DFT results

Pd on Zr's site in monoclinic ZrO2 (space group P21/c) (net spin 0 μB at charge -2 and 1 μB at charge -3) was studied in HISS (remark: such values missed their lab check), where its reorganization energy in charge state -2, from the optimized geometry of charge state -3 equals 1.49 eV, its Huang–Rhys factor on the q = -2 potential energy surface, starting from the q = -3 structure equals 28, its effective phonon frequency ħΩ for charge state -2 in the -2/-3 configuration coordinate diagram equals 49 meV, its reorganization energy in charge state -3, from the optimized geometry of charge state -2 equals 1.43 eV, its Huang–Rhys factor on the q = -3 potential energy surface, starting from the q = -2 structure equals 31 and its effective phonon frequency ħΩ for charge state -3 in the -2/-3 configuration coordinate diagram equals 42 meV.
Ga on Zn's site next to Zn on Ga's site in InGaZnO4 (space group P2/m) (with its cations ordered, net spin 1 μB at charge +1 and 0 μB at charge 0, in a metastable form at charge +1) was studied in HISS (remark: from an extrapolated curve; such values missed their lab check), where its reorganization energy in charge state +1, from the optimized geometry of charge state 0 equals 1.08 eV and its Huang–Rhys factor on the q = +1 potential energy surface, starting from the q = 0 structure equals 35.
Within r²SCAN, the (Sb_{Si}–Te_{Si}) defect complex in diamond cubic Si (space group #227) (net spin 1 μB at charge +2 and 0 μB at charge +1) (remark: it has rearranged away from the named sites; the pair isn't bound at some charges; such values missed their lab check) is found to have a reorganization energy in charge state +1, from the optimized geometry of charge state +2 of 0.20 eV.
Within HSE06, the (Hf_{Al}–V_{N}) defect complex in wurtzite AlN (net spin 1 μB at charge +3 and 0 μB at charge +2) (remark: the pair isn't bound at some charges; such values missed their lab check) is found to have a reorganization energy in charge state +3, from the optimized geometry of charge state +2 of 0.99 eV, a Huang–Rhys factor on the q = +3 potential energy surface, starting from the q = +2 structure of 29, an effective phonon frequency ħΩ for charge state +3 in the +3/+2 configuration coordinate diagram of 29 meV, a reorganization energy in charge state +2, from the optimized geometry of charge state +3 of 1.07 eV, a Huang–Rhys factor on the q = +2 potential energy surface, starting from the q = +3 structure of 28 and an effective phonon frequency ħΩ for charge state +2 in the +3/+2 configuration coordinate diagram of 33 meV.
Within DD-r2SCAN, Al_{i} in alpha-Al2O3 (space group #167) (net spin 0 μB at charge +1 and 1 μB at charge 0, in a metastable form at charge +1) (remark: a lower electronic state was found; such values missed their lab check) is found to have a reorganization energy in charge state +1, from the optimized geometry of charge state 0 of 2.62 eV, a Huang–Rhys factor on the q = +1 potential energy surface, starting from the q = 0 structure of 46, an effective phonon frequency ħΩ for charge state +1 in the +1/0 configuration coordinate diagram of 53 meV, an effective phonon frequency ħΩ for charge state 0 in the +1/0 configuration coordinate diagram of 54 meV and a full width at half maximum of the emission band at 0 K for hole capture at charge 0 of 0.74 eV.
Al on Si's site next to Si on C's site in 4H-SiC (space group P63mc) (on the quasi-cubic site of C and the quasi-cubic site of Si, net spin 1 μB at charge 0 and 0 μB at charge -1) was studied in HSE06 (remark: the pair isn't bound at some charges; such values missed their lab check), where its reorganization energy in charge state 0, from the optimized geometry of charge state -1 equals 0.41 eV, its Huang–Rhys factor on the q = 0 potential energy surface, starting from the q = -1 structure equals 7.2, its effective phonon frequency ħΩ for charge state 0 in the 0/-1 configuration coordinate diagram equals 49 meV, its reorganization energy in charge state -1, from the optimized geometry of charge state 0 equals 0.44 eV, its Huang–Rhys factor on the q = -1 potential energy surface, starting from the q = 0 structure equals 7.1 and its effective phonon frequency ħΩ for charge state -1 in the 0/-1 configuration coordinate diagram equals 55 meV.
Within HISS, Sn on Hf's site next to interstitial Li in monoclinic HfO2 (space group P21/c) (net spin 1 μB at charge 0 and 0 μB at charge -1, in a metastable form at charge 0) (remark: one charge is never the lowest (negative U); such values missed their lab check) is found to have a reorganization energy in charge state 0, from the optimized geometry of charge state -1 of 1.28 eV, a Huang–Rhys factor on the q = 0 potential energy surface, starting from the q = -1 structure of 26, an effective phonon frequency ħΩ for charge state 0 in the 0/-1 configuration coordinate diagram of 44 meV, a reorganization energy in charge state -1, from the optimized geometry of charge state 0 of 1.26 eV, a Huang–Rhys factor on the q = -1 potential energy surface, starting from the q = 0 structure of 26 and an effective phonon frequency ħΩ for charge state -1 in the 0/-1 configuration coordinate diagram of 43 meV.
The (C_{O}–V_{O}) defect complex in monoclinic Ga2O3 (on the O site with 4 Ga neighbours at a mean 2.01 Å and the O site with 3 Ga neighbours at a mean 1.87 Å, net spin 1 μB at charge -1 and 0 μB at charge -2, in a metastable form at charge -1) was studied in r²SCAN (remark: one charge is never the lowest (negative U); such values missed their lab check), where its reorganization energy in charge state -1, from the optimized geometry of charge state -2 equals 0.96 eV, its Huang–Rhys factor on the q = -1 potential energy surface, starting from the q = -2 structure equals 25, its effective phonon frequency ħΩ for charge state -1 in the -1/-2 configuration coordinate diagram equals 32 meV, its reorganization energy in charge state -2, from the optimized geometry of charge state -1 equals 1.08 eV, its Huang–Rhys factor on the q = -2 potential energy surface, starting from the q = -1 structure equals 25 and its effective phonon frequency ħΩ for charge state -2 in the -1/-2 configuration coordinate diagram equals 37 meV.
The (C_{N}–H_{i}) defect complex in β-Si3N4 (space group #176) (on the N site with 3 Si neighbours at a mean 1.73 Å, net spin 0 μB at charge +2 and 1 μB at charge +1, in a metastable form at charge +1) was studied in HSE06 (remark: a lower electronic state was found; one charge is never the lowest (negative U); the pair isn't bound at some charges; such values missed their lab check), where its reorganization energy in charge state +2, from the optimized geometry of charge state +1 equals 1.41 eV and its reorganization energy in charge state +1, from the optimized geometry of charge state +2 equals 3.32 eV.
A vacancy of O next to a vacancy of O in HfZrO4 (space group Pc) (on the O site with 2 Hf + 1 Zr neighbours at a mean 2.11 Å and the O site with 2 Hf + 2 Zr neighbours at a mean 2.19 Å, net spin 1 μB at charge -1 and 0 μB at charge -2, in a metastable form at charge -1) was studied in DD-r2SCAN (remark: one charge is never the lowest (negative U); such values missed their lab check), where its reorganization energy in charge state -1, from the optimized geometry of charge state -2 equals 0.75 eV, its Huang–Rhys factor on the q = -1 potential energy surface, starting from the q = -2 structure equals 27, its effective phonon frequency ħΩ for charge state -1 in the -1/-2 configuration coordinate diagram equals 19 meV, its reorganization energy in charge state -2, from the optimized geometry of charge state -1 equals 0.76 eV, its Huang–Rhys factor on the q = -2 potential energy surface, starting from the q = -1 structure equals 28 and its effective phonon frequency ħΩ for charge state -2 in the -1/-2 configuration coordinate diagram equals 19 meV.
Within HSE06, Bi_{Y} in cubic Y2O3 (on the Y site with 6 O neighbours at a mean 2.28 Å, net spin 0 μB at charge -2 and 1 μB at charge -3, in a metastable form at charge -3) (remark: one charge is never the lowest (negative U); one charge would lose its carrier to a band; from an extrapolated curve; such values missed their lab check) is found to have a reorganization energy in charge state -3, from the optimized geometry of charge state -2 of 1.34 eV and a Huang–Rhys factor on the q = -3 potential energy surface, starting from the q = -2 structure of 58.
Within r2SCAN+rVV10 with HSE06 band edges, interstitial N in α-GeSe (space group Pnma) (remark: a lower state may be missing; unreliable, as a larger cell changes the relaxation energy greatly) is found to have a lattice reorganization energy λ (h⁺ capture, initial q = -3) of 0.59 eV and a ⟨ħω⟩ (h⁺ capture, initial q = -3) of 23 meV.
Within r²SCAN, the (C_{O}–Cu_{i}) defect complex in quartz (SiO2) (space group #154) (net spin 0 μB at charge +3 and 1 μB at charge +2, in a metastable form at charge +2) (remark: the same atoms are lower as another defect; a lower electronic state was found; the pair isn't bound at some charges; an unsure charge correction; such values missed their lab check) is found to have a reorganization energy in charge state +3, from the optimized geometry of charge state +2 of 1.24 eV and a reorganization energy in charge state +2, from the optimized geometry of charge state +3 of 1.44 eV.
Within HISS, the (In_{Ga}–V_{Ga}) defect complex in wurtzite GaN (net spin 1 μB at charge -2 and 0 μB at charge -3) (remark: such values missed their lab check) is found to have a reorganization energy in charge state -2, from the optimized geometry of charge state -3 of 0.66 eV, a Huang–Rhys factor on the q = -2 potential energy surface, starting from the q = -3 structure of 15, an effective phonon frequency ħΩ for charge state -2 in the -2/-3 configuration coordinate diagram of 38 meV, a reorganization energy in charge state -3, from the optimized geometry of charge state -2 of 0.70 eV, a Huang–Rhys factor on the q = -3 potential energy surface, starting from the q = -2 structure of 15 and an effective phonon frequency ħΩ for charge state -3 in the -2/-3 configuration coordinate diagram of 41 meV.
Within HISS, Li_{C} in cubic diamond (C) (net spin 1 μB at charge -2 and 0 μB at charge -3) (remark: an unsure charge correction; such values missed their lab check) is found to have a reorganization energy in charge state -2, from the optimized geometry of charge state -3 of 0.18 eV, a Huang–Rhys factor on the q = -2 potential energy surface, starting from the q = -3 structure of 1.9, an effective phonon frequency ħΩ for charge state -2 in the -2/-3 configuration coordinate diagram of 93 meV, a reorganization energy in charge state -3, from the optimized geometry of charge state -2 of 0.20 eV, a Huang–Rhys factor on the q = -3 potential energy surface, starting from the q = -2 structure of 1.9 and an effective phonon frequency ħΩ for charge state -3 in the -2/-3 configuration coordinate diagram of 104 meV.
Within HSE06, As_{O} in zincite (ZnO) (net spin 0 μB at charge +5 and 1 μB at charge +4, in a metastable form at charge +5) (remark: it has rearranged away from the named sites; one charge is never the lowest (negative U); the same atoms are lower as another defect; an unsure charge correction; from an extrapolated curve; such values missed their lab check) is found to have a reorganization energy in charge state +4, from the optimized geometry of charge state +5 of 1.68 eV.